Crystal  Symmetry  Case  Method  Remark  Result
low-density a-InGaZnO4 model with ρ = 4.75 g·cm⁻³  -  Zn atom (bonded to 3 O and 1 H; to 4 O without the defect; 1.68 Å from the defect) at interstitial H (charge -1; as H on metal; nearest metals Zn at 1.6 Å, Zn at 1.7 Å, Ga at 3.7 Å, In at 3.8 Å and Zn at 3.9 Å)  r2SCAN  such values missed their lab check; a learned potential made the glass; usually not the lowest form at this charge; includes a lasting rearrangement of the glass  nuclear quadrupole coupling constant C_Q of ⁶⁷Zn 12.7 MHz; asymmetry parameter η of the electric field gradient tensor 0.44
B_ad on TiAl(110) (γ phase, Al-terminated)  -  -  rev-vdW-DF2  -  shortest interfacial B–Al bond, adsorbate B to surface Al 2.12 Å; shortest interfacial B–Ti bond, adsorbate B to surface Ti 2.13 Å
clean Mo(110) surface  -  reaction IMe → C5H7N2* + H* (by C-H scission; IMe = 1,3-dimethylimidazol-2-ylidene), simulation cell cross-section 1.12 nm²  r2SCAN+rVV10  this method missed its lab check on barriers  Ea from the adsorbed state 0.97 eV; transition-state energy relative to the separated reactants -2.71 eV
sinoite (disilicon dinitride oxide)  -  boron at the silicon position, charge +1, spin 1, about C1 symmetry, nucleus: N with 1 B at 1.65 Å and 2 Si at 1.80 to 1.82 Å, 2.66 Å from the atom with the most spin  r2SCAN on HSE06 geometries  -  e²Qq/h (¹⁴N) 2.94 MHz; net spin within the atom's Voronoi cell 0.677 electrons
amorphous multicomponent oxide with In, Ga and Zn cations in a mole ratio of 10:1:1  -  O atom (neighbours In at 2.01 Å (which has 5 O), Ga at 2.04 Å (5 O), In at 2.12 Å (6 O), In at 2.20 Å (5 O)), no defects, quench #3, broadening = 1 eV, energy calibrated to expt. ZnO peak  LAK with a full core hole on r2SCAN geometries  not checked against measurements; a learned potential made the glass  maximum cross-section σ_max of the 1st of 2 O K-edge absorption peaks 0.79 Mb; O K-edge XANES peak height (absolute cross section, 2nd of 2 peaks) 0.89 Mb
clean α-Al2O3(0001) surface  -  ordered monolayer of the carboxylic acid C9H18O2 (R-COOH → RCOO* + H*, R = octyl, H* on a surface anion)  r2SCAN+rVV10 on rev-vdW-DF2 geometries  this kind of calculation missed its lab check  grafting density σ with minimum energy per molecule (σ = 2.56, 3.41 or 5.11) 3.41 molecules/nm²
fluorinated m-HfO2(-111) at a coverage of 18.3 F atoms nm⁻²  -  F atom (bonded to C; one of 6 alike) of intact adsorbed hexafluoroacetylacetone (enol), coverage 0.76 × 10¹⁴ cm⁻²  HSE06 ΔSCF on r2SCAN+rVV10 geometries  not checked against measurements; the surface is metastable, as it has a lower form; a bond of the surface opens  chemical shift ΔEb of the F 1s photoelectron line against C-bonded F (1.34 Å from its heavy-atom neighbour) in hexafluoroacetylacetone vapour -0.11 eV
hydroxylated α-cristobalite SiO2(101) surface with a single-silanol density of 4.9 OH/nm²  -  etch step (*O)3Si(OH) + H2O(g) + H2O(g) → (*O)2Si(OH)2 + *OH + H2O(g) (H2O breaking the Si-O back bond, with a second H2O as the proton's relay), 1.63 nm^2 surface supercell  transition-state theory on HSE06-D3(BJ)//r2SCAN+rVV10  r2SCAN+rVV10 missed its lab check on barriers; a higher saddle may lie on the way; the products lie above the transition state  log10 of the first-order rate constant in s⁻¹ for reaction of the adsorbed reactant at 25 °C -16.6; log10 of the first-order rate constant in s⁻¹ for reaction of the adsorbed reactant at 250 °C -4.3; log10 of the first-order rate constant in s⁻¹ for reaction of the adsorbed reactant at 600 °C 2.3
an O vacancy in amorphous In-Zn oxide (In:Zn = 1:3)  -  153-atom sample no. 1  r2SCAN + transition-state theory  a learned potential made the glass; not checked against measurements  log10 defect diffusivity (cm²/s), 100 °C, EF at conduction band minimum, trapping at q = 0 -12.7; log10 defect diffusivity (cm²/s), 200 °C, EF at conduction band minimum, trapping at q = 0 -10.4; log10 defect diffusivity (cm²/s), 300 °C, EF at conduction band minimum, trapping at q = 0 -9.0; log10 defect diffusivity (cm²/s), 400 °C, EF at conduction band minimum, trapping at q = 0 -8.1
CH3C(CH)CH2/Al3Sc(111) with mixed Al/Sc termination  -  -  rev-vdW-DF2  this method missed its lab check  formation energy relative to CH4(g) and H2(g) 3.08 eV
a rearranged form of bare β-Si3N4(0001), after replacing 4.0 N per nm² by 3 F each  -  1.50 nm² cell  RPBE//r2SCAN+rVV10  a rebuilt layer, which a real surface needn't reach  vacuum level offset between the modified and unmodified surfaces (modified minus unmodified), referenced to the bulk-like region of the slab 1.07 eV
gas-phase reaction MoOF3 → MoF3 + O  -  -  CCSD(T)//PBE0-D3(BJ)  not checked against measurements  enthalpy change for the reaction at 298 K 579.2 kJ mol⁻¹
the gas-phase protolysis Ir(EtCp)(chd) + CH3OH → Ir(CH3O)(chd) + EtCpH  -  EtCpH: 1-ethylcyclopentadiene, chd: 1,3-cyclohexadiene  transition-state theory with Eckart tunneling on ωB97M-V//ωB97X-D3(BJ)  this method missed its lab check on rates; part of the path wasn't followed, so the barrier may be higher  log₁₀[k∞(100 °C)/(cm³ molec⁻¹ s⁻¹)] -35.8; log₁₀[k∞(200 °C)/(cm³ molec⁻¹ s⁻¹)] -31.3; log₁₀[k∞(300 °C)/(cm³ molec⁻¹ s⁻¹)] -28.4; log₁₀[k∞(400 °C)/(cm³ molec⁻¹ s⁻¹)] -26.3
HfCl4 on GaN(0001) with the top Ga atoms 75% NH2- and 25% NH3-covered  -  molecular adsorption, coverage 0.95 nm⁻²  r2SCAN+rVV10  the slab has an unscreened polarization field  closest bonding distance of adsorbate Hf to surface N 2.29 Å; d_min(H···Cl) for N-H···Cl hydrogen bonds donated by the surface 2.21 Å; largest Hf-Cl bond length change upon adsorption 0.214 Å
N_O defect at the (11-20) 180° domain wall in R3c LiNbO3  -  Y-type wall, q = -1, defect at (0.625, 0.875, 0.25) in the rhombohedral cell of the paraelectric parent, 82 Å² of wall per defect  r2SCAN+rVV10  -  shortest nitrogen bond at the most stable domain-wall position 1.83 Å; QB(N), lowest-energy site at the wall -1.47 e; shortest N bond length in the preferred domain 1.85 Å; Bader atomic charge of N in the domain where it is most stable -1.47 e
gaseous MoHF4  -  name: tetrafluorohydridomolybdenum  binary-encounter-Bethe (BEB) theory on Hartree-Fock orbitals with an ωB97M-V threshold  not checked against measurements; Hartree-Fock's electronic state may differ from DFT's  total electron impact ionisation cross-section at 100 eV 7.51 Å²; total electron impact ionisation cross-section at 200 eV 7.04 Å²; total electron impact ionisation cross-section at 500 eV 4.72 Å²; total electron impact ionisation cross-section at 1000 eV 3.03 Å²
SiHOH/W(110)  -  -  rev-vdW-DF2  this method missed its lab check  formation energy w.r.t. H2O(g) + SiH4(g) + H2(g) -2.76 eV
3C-silicon carbide  F-43m, #216  cadmium at the carbon position, charge state +1, 3 unpaired electrons, free-carrier scattering neglected  HSE06 (partly with r2SCAN force constants) + T-matrix and Boltzmann transport  the same calculation in r2SCAN missed its lab check on dopants that give free carriers; the defect's scattering is probably a little low; leaves out scattering by the defect's spin or reorientation; may not be converged in the phonon mesh; rough, as it's largely extrapolated to long waves; from a small supercell, whose images affect the defect strongly  κL at 300 K with 1 × 10²¹ defects/cm³ 51.2 W/(m K)
beta-LiAg  Pm-3m, #221  (110) surface orientation, [001] transport direction, no grain boundaries, purely diffuse surface scattering  r2SCAN + a Boltzmann size-effect model  not checked against measurements; its bulk resistivity comes from a calculation that missed its lab check  ρ(295 K) of a square wire, w = h = 5 nm 21.3 μΩ·cm; ρ(295 K) of a square wire, w = h = 10 nm 14.2 μΩ·cm; ρ(295 K) of a square wire, w = h = 20 nm 10.7 μΩ·cm
anatase TiO2:Pb (1 Pb replacing Ti, 1 O vacancy, 8-formula-unit cell)  -  lowest-energy arrangement identified, zero stress, space group Cm (No. 8)  r2SCAN+rVV10  not checked against measurements; the anatase cell is partly reconstructed  average Ti bond length 1.905 Å; effective coordination number of Ti 5.2; average Pb bond length 2.445 Å; effective coordination number of Pb 4.9
HfCp(NMe2)3 adsorbed on Si0.5Ge0.5(100)-(2×1), with one H on each dimer atom  -  molecular adsorption, coverage 0.82 nm⁻²  r2SCAN+rVV10  not checked against measurements; one random arrangement of the alloy  E_ads (negative for stable adsorption) -0.67 eV
Si(111), with one F on each top Si atom  -  band of the Si-F stretch of F bonded to Si (one mode per cell), 1.2 nm² cell  r2SCAN+rVV10  an idealized termination  average bond length for the stretching mode 1.604 Å; k∥ (Cartesian, interatomic, along the bond) 29.3 eV/Å²
MIM structure with a monoclinic HfO2(010) dielectric and TiN(001) electrodes  -  interstitial H (1.7 Å into the monoclinic HfO2(010) from the electrode's outer plane; nearest its centre are H at 0.0 Å, Ti at 1.8 Å and Hf at 2.1 Å) in a stack  PBEsol on r2SCAN geometries  atoms' shifts narrowly missed their lab check; one small model of the interface; the stack has a lower, rebuilt form; includes a wider rearrangement of the stack; atoms move off their sites  initial-state O 1s binding energy shift due to the defect, for a single atom 2.6 Å from the defect centre -0.09 eV; initial-state N 1s binding energy shift due to the defect, for a single atom 2.6 Å from the defect centre 0.31 eV; initial-state O 1s binding energy shift due to the defect, for a single atom 2.7 Å from the defect centre 0.64 eV; initial-state N 1s binding energy shift due to the defect, for a single atom 2.7 Å from the defect centre -0.03 eV; initial-state N 1s binding energy shift due to the defect, for a single atom 2.9 Å from the defect centre -0.32 eV; initial-state O 1s binding energy shift due to the defect, for a single atom 3.1 Å from the defect centre -0.09 eV
layer of C* adatoms on Si-terminated HfSi(210) (axis convention b < c < a)  -  cell cross-section 1.07 nm^2  rev-vdW-DF2  the surface itself rearranges  Φ at 0.9 adsorbates per nm² 4.35 eV; mean atoms-in-molecules (Bader) net charge per adsorbate at 0.9 per square nanometre -2.12 e; Φ at 3.7 adsorbates per nm² 4.43 eV; mean atoms-in-molecules (Bader) net charge per adsorbate at 3.7 per square nanometre -2.25 e; Φ at 5.6 adsorbates per nm² 4.58 eV; mean atoms-in-molecules (Bader) net charge per adsorbate at 5.6 per square nanometre -2.18 e
one N atom replacing one O atom in amorphous In-Ga-Zn oxide (In:Ga:Zn atomic ratio 1:4:1)  -  site: O, original bonds: O–Ga 1.80 Å, O–Ga 1.81 Å, O–Ga 2.03 Å  HSE06 (relaxed in HSE06)  a learned potential made the glass; not checked against measurements, and a related check on crystals missed; one site in one model; includes a lasting rearrangement of the glass  donor ionization energy (0/+) 0.68 eV; ε(−/+) − Ev 2.25 eV; ε(0/+) − Ev 2.22 eV
bixbyite indium oxide  Ia-3, #206  antimony at the indium position, 8a site, 6-fold coordinated by O, average neighbour distance 2.18 Å, at the chemical potentials giving the lowest formation energy, μ_Sb = -0.22 eV and μ_In = -1.34 eV referenced to the elements  r2SCAN with HSE06 band edges + a hydrogenic model with r2SCAN's band mass  not checked against measurements  E_f(q = +1, EF = E_VBM) -2.55 eV; E_f(q = 0, EF = E_VBM) 0.03 eV
ligand-exchange pathway from SiBr4 + Si2H6 to SiHBr3 + SiH3SiH2Br in the gas phase  -  -  PW6B95-D3(BJ)//ωB97X-D3(BJ)  not checked against measurements  Δ‡H at 298 K (singlet PES, referenced to separated reactants) 158.1 kJ mol⁻¹
subsurface interstitial P under the Al/Ir-terminated IrAl(110) surface  -  2.0 P atoms/nm², most stable site 2.15 to 4.3 Å deep  RPBE on rescaled rev-vdW-DF2 geometries  the same calculation in rev-vdW-DF2 missed its lab check on pure metals; a whole plane shifted sideways, so it may depend on the slab's size; metastable, as a structure with a displaced host atom lies lower  E_abs(P) vs. PH3(g) − 3/2 H2(g) (exothermic if < 0) 5.15 eV; E_rel with respect to P_ads 5.90 eV
N-vacancy defect near the interface between Si3N4 and Si(111)  -  5.1 Å from interface 2 in a-Si3N4, coordinated by 3 Si  HSE06  one site in one model; a metastable level; not converged with the cell's size; this method missed its lab check  trap energy ET − EV for the 0/-1 transition, referenced to the Si valence band 0.56 eV; (0/-1) charge transition level below the CBM of Si 0.57 eV; defect level (0/-1) above EV of a-Si3N4 1.90 eV; E_CBM(a-Si3N4) − ε(0/-1) 2.54 eV
ZrSe2 (top)/GaSe (bottom) bilayer with antiparallel alignment and AbbA CbA stacking  -  stacking order: bottom → top, anions: uppercase, in-plane lattices: strained to match  LDA  not checked against measurements  energy difference from the AbbA BaC stacking order -31.59 meV per unit cell; van der Waals gap (distance between facing atomic planes) 2.878 Å; electrostatic potential of the top vacuum region relative to the bottom one -137.8 mV; interlayer shear mode frequency in the rigid-layer approximation 18.9 cm-1; rigid-layer compressional mode frequency 32.0 cm-1
cubic boron phosphide (BP)  F-43m, #216  screw-oriented perfect dislocation, Burgers vector 1/2⟨110⟩, line along ⟨110⟩, core structure: shuffle set, in the middle of a six-membered ring, dipole array with cores 16 Å apart  r2SCAN  this method missed its lab check; the lowest core is split in two, so its energy depends on the cell  ΔE_core per unit dislocation length, referenced to the core configuration most stable in r2SCAN 0.387 eV/Å
the reaction CH2NH2* → CH2* + NH2* on Ni(111)  -  -  rev-vdW-DF2  this method missed its lab check  forward barrier Ea,fwd, referenced to the adsorbed reactant 1.08 eV